## Cu2O(100) with 5.6 bridging OH per nm² (a model of copper's native oxide), reaction C4H12NOSi* + H2 → C4H13NOSi + H* at a full inhibitor layer of bis(dimethylamino)dimethylsilane (bound by SiMe2(NMe2)2 + H* → SiC4H12N* + C2H7N; 1.4 per nm²), 1.43 nm² cell
r2SCAN+rVV10 results
length of the new H-Cu bond in the product: 1.57 Å